Simulation summary

Ca₁₆CrMo₁₅O₄₈ (space group No. 2) by r2SCAN+U => shear modulus G 84 GPa, Young modulus 219 GPa
AgCd₂GaTe₄ (space group No. 121) by r2SCAN+rVV10 => shear modulus G 15 GPa, Young modulus 41 GPa
Ba₃Nb₂O₇ (space group No. 139) by r²SCAN => shear modulus G 70 GPa, Young modulus 180 GPa
Bi3TeS6 (space group P-1) by r2SCAN+rVV10 => shear modulus G 12 GPa, Young modulus 30 GPa
Li2SrSnTe4 (space group I-42m) by r2SCAN+rVV10 => shear modulus G 13 GPa, Young modulus 35 GPa
MgNiO₂ (space group No. 123) by r2SCAN+U => shear modulus G 124 GPa, Young modulus 305 GPa
Cs₃Au (space group No. 12) by r²SCAN => shear modulus G 1 GPa, Young modulus 3 GPa
Li4SrN2 (space group I41/amd) by r²SCAN => shear modulus G 30 GPa, Young modulus 78 GPa